First-principles data

We ran PET-OMAD-S (machine-learned potential) on Cd5Cu (Cmmm) and found that its formation energy per atom is 0.0 eV per atom.

When CuBiS (P1) is calculated with TM (remark: doubtful: it includes the strain energy of another functional's geometry), the formation energy per atom is -0.1 eV per atom.

We ran mBEEF on chalcopyrite cadmium germanium diarsenide and found that its formation energy per atom is -0.1 eV per atom. In the lab, it shows a formation enthalpy of -64.8 kJ/mol, or -0.168 eV/atom.

When Hf2SnS5Te (P3m1) is calculated with r²SCAN (remark: doubtful: it includes the strain energy of another functional's geometry), the formation energy per atom is -1.2 eV per atom.